First-principles data

When Rb3MnSc2S6 [C2/m] is calculated with r²SCAN, the distance to the next valence band of its spin is 0.24 eV.
We ran r2SCAN+rVV10 on AgSnAsSe3 [P21/m] and found that its quadrupole coupling size (As) is 55.4 MHz and its highest NQR line (As) is 27.9 MHz.
We ran r²SCAN on Ba3GeO5 [P4/ncc] and found that its distance to the next valence band is 0.00 eV.
When TiNbS4 [C2/m] is calculated with r2SCAN+rVV10, the volume is 19.3 Å³/atom.
When Ba4PdO6 [R-3c] is calculated with r²SCAN, the bulk modulus is 84 GPa.
We ran r²SCAN on gamma-Y2Si2O7 [P21/c] and found that its bulk over shear modulus is 2.16, its longitudinal sound speed is 7.56 km/s, its transverse sound speed is 4.04 km/s, its mean sound speed is 4.52 km/s, its Debye temperature is 573 K and its minimum lattice thermal conductivity is 1.6 W/(m K).
We ran r²SCAN on SmTl [Pm-3m] (remark: metallic, and in good metals electrons carry most of the heat) and found that its bulk over shear modulus is 3.16, its longitudinal sound speed is 2.86 km/s, its transverse sound speed is 1.35 km/s, its mean sound speed is 1.52 km/s, its Debye temperature is 148 K and its minimum lattice thermal conductivity is 0.33 W/(m K).
When Zr3CoAs2 [Pnma] is calculated with r²SCAN, the net magnetic moment is 0.00 μB/atom.
We ran r2SCAN+rVV10 on SiBiP [Cc] and found that its shear modulus is 19.2 GPa, its Young's modulus is 50.1 GPa, its Poisson ratio is 0.30, its density is 5.97 g/cm³, its hydrostatic bulk modulus is 34.9 GPa and its universal anisotropy index is 14.
When RhPd5Al6 [Cmmm] is calculated with r²SCAN, the plasma frequency is 6.69 eV, the rms Fermi velocity is 8.22 ×10⁵ m/s, the resistivity times mean free path is 9.39 ×10⁻¹⁶ Ω m², the lowest plasma frequency is 6.47 eV, the highest plasma frequency is 6.92 eV and the resistivity times mean free path along best axis is 8.98 ×10⁻¹⁶ Ω m².
We ran r2SCAN+rVV10 on La2SiTe [P63/mmc] and found that its electrons per atom (filled shells, La 5d) is 1.9, its electrons per atom (filled shells, La 4f) is 0.1, its band centre from the Fermi level (filled shells, La 4f) is -1.16 eV, its electrons per atom (filled shells, Si 3p) is 3.2, its band centre from the Fermi level (filled shells, Si 3p) is -0.77 eV and its electrons per atom (filled shells, Te 5s) is 1.7.
We ran r2SCAN+rVV10 on Cs4LaAc3Se8 [R-3m] and found that its volume is 37.6 Å³/atom.
We ran r²SCAN on Lu3Ru2Hg [P4/mmm] and found that its states at Fermi level with spin-orbit coupling is 0.54 per eV per atom.
We ran r2SCAN+rVV10 on K6TeBr4 [Cmcm] and found that its nearest neighbours (K–Br) is 3.17 Å and its nearest neighbours (K–Te) is 3.34 Å.
When PuNbO4 [C2/c] is calculated with r²SCAN, the net magnetic moment is 0.00 μB/atom.
When VPd3Pt4 [C2/m] is calculated with r²SCAN, the bulk modulus is 229 GPa.
We ran r²SCAN on Ca6ON2F3 [C2/m] and found that its elastic constant (C46) is -16.5 GPa.
We ran r²SCAN on Sr4Ag3Au [Pmm2] and found that its reflectance (450 nm) is 56 %, its reflectance (550 nm) is 56 %, its reflectance (633 nm) is 61 % and its reflectance (650 nm) is 61 %.
When Sc2Ni2Sn [Immm] is calculated with r²SCAN, the permittivity at 633 nm (ε1) is 1.9 and the permittivity at 633 nm (ε2) is 21.
We ran r2SCAN with spin–orbit coupling on Ba3WN4 [Pbca] and found that its valence spin splitting is 0.00 meV, its valence spin splitting coefficient α is 0.00 eV Å, its conduction spin splitting is 0.00 meV and its conduction spin splitting coefficient α is 0.00 eV Å.
We ran r²SCAN on CaZnH4 [Cmcm] and found that its mean electron effective mass is 0.58 m_e.
We ran r²SCAN on LaRhAg2 [I4/mmm] and found that its plasma frequency is 3.78 eV, its rms Fermi velocity is 7.31 ×10⁵ m/s, its resistivity times mean free path is 25.7 ×10⁻¹⁶ Ω m², its lowest plasma frequency is 3.77 eV, its highest plasma frequency is 3.78 eV and its resistivity times mean free path along best axis is 25.3 ×10⁻¹⁶ Ω m².
When Y2RhSn4 [Amm2] is calculated with r²SCAN, the unscreened plasma energy of free electrons is 3.73 eV, the least unscreened plasma energy over polarisations is 2.62 eV, the lowest plasmon is 13.44 eV, the sunlight absorbed by an opaque piece is 45 %, the daylight through a 10 nm film is 23 % and the width of hyperbolic range is 0.00 eV.
When V2Cu3Ga8 [I-43d] is calculated with r²SCAN, the formation energy is -0.22 eV/atom.
We ran r2SCAN+rVV10 on Rb4Ce3BiTe8 [R-3m] and found that its other spins edge below the valence band top is 0.86 eV and its other spins edge above the conduction band bottom is 0.25 eV.
When NaZnIn(SO4)3 [R3c] is calculated with r²SCAN, the calculated band gap is 4.61 eV.
We ran r²SCAN on Sc6MoAs2 [P-62m] and found that its electrons per atom (filled shells, As 4p) is 4.2 and its band centre from the Fermi level (filled shells, As 4p) is -3.54 eV.
When SrSeO4 [Cmce] is calculated with r²SCAN, the energy above hull is 21 meV/atom, the cohesive energy is 4.45 eV/atom and the density is 4.09 g/cm³. When SrSeO4 (monoclinic, P21/c) is measured, the density is 4.23 g/cm³.
We ran r²SCAN on BaTbIO6 [P312] (remark: 4f levels left out) and found that its calculated band gap is 2.94 eV.
We ran r2SCAN+rVV10 on C26H34Br2N2 [P-1] and found that its elastic constant (C24) is 4.4 GPa, its elastic constant (C25) is -1.7 GPa, its elastic constant (C26) is -1.1 GPa, its elastic constant (C34) is -0.6 GPa, its elastic constant (C35) is -1.1 GPa and its elastic constant (C36) is 1.0 GPa.
When PrScTeO6 [P-31c] is calculated with r²SCAN, the distance to the next valence band is 0.04 eV.
When HfZrMnFe [F-43m] is calculated with r²SCAN, the wavelength (dip in reflectance) is 600 nm and the reflectance (dip in reflectance) is 39 %.